Zn₄TeSe₃ (P4̄3m), neutral Zn-on-Se antisite defect, 32-atom supercell by GGA-PBE (remark: doubtful: the result may have an error that comes from the set-up or the analysis) -> average outward displacement of the defect's nearest neighbors -0.069 angstrom
Hg₂SSe(112̄0) surface (P3m1), 8.5-Å-thick slab by PET-MAD-S 1.6 (machine-learned potential) -> surface energy per unit area 0.17 J m-2